{"formula": "Al2STe2", "sg": "C2/m", "xc": "r2SCAN+D3(BJ)", "ρ [g cm⁻³]": 3.761, "average nearest-neighbour interatomic distance [Å]": 2.371, "unit-cell parameter a [Å]": 15.20, "lattice parameter b [Å]": 4.053, "unit-cell edge length c [Å]": 11.17, "angle β between the conventional lattice vectors a and c [deg]": 118.9}
{"formula": "tetragonal PdCu8", "sg": "I4/mmm", "case": "+1.2% uniaxial strain along [001]", "xc": "MEAM (force field)", "volume [Å^3/atom]": 11.9}
{"formula": "monoclinic Ca3RuO6", "sg": "C2/m", "xc": "r²SCAN", "electronic DOS in a window of about ±0.2 eV centered on the Fermi energy [states/eV per atom]": 0.361, "degree of spin polarisation around E_F [%]": 100, "max. atomic spin moment m_s [Bohr magnetons]": 1.457}
{"formula": "Nb3MoCo3Al", "sg": "P-6m2", "xc": "r²SCAN", "E_form [eV per atom]": 0.25}
{"formula": "orthorhombic ordered Mg0.5Cd0.5Se", "sg": "Amm2", "case": "-0.5% biaxial strain in the (100) plane", "xc": "GGA-PBEsol", "volume [Å^3/atom]": 27.9}
{"formula": "IrCuC4", "sg": "Cmmm", "case": "on the lattice of IrCuO4", "xc": "PBEsol+SOC", "electronic DOS in a window of about ±0.2 eV centered on the Fermi energy [states/eV per atom]": 0.398}
{"formula": "hexagonal ErSH", "sg": "P-6m2", "xc": "HSE", "net magnetization [μB per atom]": 1.00}
{"formula": "cubic Mg2GeS4", "sg": "Fd-3m", "xc": "HSE", "computed minimum direct band gap [eV]": 1.324, "hole effective mass (harmonic mean over directions) [mₑ]": 0.436}
{"formula": "tetragonal ordered PtSe0.5S0.5", "sg": "P4/mmm", "xc": "HSE", "electronic DOS in a window of about ±0.2 eV centered on the Fermi energy [states/eV per atom]": 0.356, "mean carrier speed at the Fermi energy [10⁵ m/s]": 14.66}
{"formula": "Ti6IrBi", "sg": "Pm-3", "case": "at 6 GPa", "xc": "HSE", "electronic DOS in a window of about ±0.2 eV centered on the Fermi energy [states/eV per atom]": 0.493}
{"formula": "orthorhombic Eu2Pd2Al", "sg": "Fdd2", "xc": "WC", "electronic DOS in a window of about ±0.2 eV centered on the Fermi energy [states/eV per atom]": 1.593, "degree of spin polarisation around E_F [%]": 66.61, "max. atomic spin moment m_s [Bohr magnetons]": 6.693}
{"formula": "Cu3Ag2Sn", "sg": "Amm2", "xc": "BEEF-vdW", "electronic DOS in a window of about ±0.2 eV centered on the Fermi energy [states/eV per atom]": 0.298}
{"formula": "rock-salt NaCl", "sg": "Fm-3m", "case": "+0.75% biaxial strain in the (110) plane", "xc": "GGA-PBEsol", "lowest optical phonon frequency at Γ (imaginary shown as negative) [cm^-1]": 156.3, "direction-averaged optical dielectric constant": 2.560, "mean long-wavelength refractive index": 1.600, "experimental value": "unstrained NaCl (Fm-3m): electronic permittivity 2.25 (table mostly at 300 K), refractive index 1.522 (at 4000 nm, 293 K)"}
{"formula": "orthorhombic CsSnI2Br", "sg": "Pmmm", "xc": "GGA-PBEsol", "hole effective mass (harmonic mean over directions) [mₑ]": 0.278}
{"formula": "tetragonal Cu2AgSb", "sg": "P4/mmm", "xc": "HSE", "computed bandgap energy [eV]": 0.00}
{"formula": "Y3FeSn", "sg": "Pm-3m", "xc": "RPA@r2SCAN", "remark": "doubtful: it includes the strain energy of another functional's geometry", "E_form [eV per atom]": -0.08}
{"formula": "tetragonal Heusler Rh2CoSb", "xc": "WC", "computed bandgap energy [eV]": 0.00}
{"formula": "orthorhombic GaInPAs", "sg": "Pmm2", "case": "at 0.5 GPa", "xc": "QSGW", "computed bandgap energy [eV]": 1.51}
{"formula": "orthorhombic BeCd2SeTe2", "sg": "Imm2", "xc": "GGA-PBEsol", "remark": "doubtful", "hole effective mass (harmonic mean over directions) [mₑ]": 0.216}
{"formula": "Hf3InO", "sg": "Cmcm", "case": "+1.5% biaxial strain in the (001) plane", "xc": "GGA-PBEsol", "volume [Å^3/atom]": 17.5}
{"formula": "orthorhombic Ba3Ni2O5", "sg": "Cmmm", "xc": "rigid-ion Morse (force field)", "remark": "doubtful: it relaxed to a cell whose proportions differ from the given one's by over 8%", "lowest optical phonon frequency at Γ (imaginary shown as negative) [cm^-1]": 35.26}
{"formula": "rhombohedral KIn2TiCl6", "sg": "R3", "case": "-1% uniaxial strain along [1-100]", "xc": "PET-OMat-S (machine-learned potential)", "elastic strain energy [meV/atom]": 0.030, "uniaxial tensile stress (negative in compression) [GPa]": -0.056}
{"formula": "rhombohedral SiSb2Te4", "sg": "R3m", "case": "R3m order with 30% unlike pairs", "xc": "SCAN+rVV10", "remark": "doubtful: it includes the strain energy of another functional's geometry", "energy relative to the R-3m ordering with 40% unlike pairs [meV/atom]": -4.143}
{"formula": "rhombohedral Zr5Al2C3", "sg": "R-3m", "xc": "MACE-MPA-0 (machine-learned potential)", "volume [Å^3/atom]": 16.5}
{"formula": "monoclinic Ba2Ca2Zn2AsPBi2", "sg": "Cm", "xc": "HSE", "computed bandgap energy [eV]": 0.74}
{"formula": "rhombohedral CdCN2", "sg": "R-3m", "case": "-0.8% biaxial strain in the (0001) plane", "xc": "GLLB-SC", "remark": "doubtful", "CBM effective mass [mₑ]": 0.73}
{"formula": "tetragonal La3Ni2C6", "sg": "I4/mmm", "xc": "HSE", "electronic DOS in a window of about ±0.4 eV centered on the Fermi energy [states/eV per atom]": 0.474}
{"formula": "L21 TiFe2Sn", "xc": "DFT-LDA", "bulk modulus B_0 [GPa]": 222}
{"formula": "tetragonal Ti3NbRu3Co", "sg": "P4mm", "xc": "DFT-LDA", "remark": "doubtful", "E_form [eV per atom]": -0.56}
{"formula": "orthorhombic BaPdS2", "sg": "Cmcm", "case": "-3% biaxial strain in the (001) plane", "xc": "DFT-LDA", "remark": "doubtful", "CBM effective mass [mₑ]": 0.49}
{"formula": "trigonal HfSn2PtS8", "sg": "P3m1", "case": "+2.4% biaxial strain in the (0001) plane", "xc": "evGW0@PBEsol", "computed bandgap energy [eV]": 1.28}
{"formula": "monoclinic BaSrLaTaO6", "sg": "Cm", "case": "-1.5% uniaxial strain along [001]", "xc": "GGA-PBEsol", "computed bandgap energy [eV]": 3.65}